Simulation summary

substitutional Ti on the S site in freestanding 2H-MoS$_{2}$ monolayer / rev-vdW-DF2 (remark: not checked against measurements) / formation energy when neutral (from hcp Ti and α-S): 2.66 eV
an adatom of Ru on free-standing monolayer 2H-MoSe2 / DFT-HSE06 (remark: the same atoms are lower as another defect; a hybrid suits the metal reservoir poorly; not checked against measurements) / charge-neutral formation energy, hcp Ru reference: 3.67 eV
substitutional Ni on the Te site in freestanding 2H-MoTe$_{2}$ monolayer / rev-vdW-DF2 (remark: not checked against measurements) / formation energy when neutral (from fcc Ni and solid Te): 2.64 eV
an adatom of Ti on free-standing monolayer 2H-WSe2 / rev-vdW-DF2 (remark: the same atoms are lower as another defect; not checked against measurements) / charge-neutral formation energy, hcp Ti reference: 3.59 eV